Calculated properties

- LuNiFeO4 (R3m), biaxially strained by -3% in the (0001) plane, cell otherwise fixed: DFT (PBE) density of states within about 0.2 eV of the Fermi level 0.567 states/eV per atom, spin polarisation near the Fermi level -76.28 %, largest spin moment on one atom 2.569 μB, energy relative to the unstrained cell 24.43 meV/atom, mean in-plane stress, positive in tension -11.88 GPa
- VSnS2Se2, two-dimensional structure: WC (remark: doubtful) largest spin moment on one atom 0.582 μB